First-principles data

Compound  Symmetry  Functional  Density [g/cm³]  Mean distance to the nearest neighbour [Å]  Lattice constant a [Å]  Lattice constant c [Å]  Mean distance from the Ir site to its 8 nearest neighbours [Å]
CoIrSi4  P4/mmm, No. 123  DFT (r2SCAN)  7.295  2.330  3.802  5.725  2.459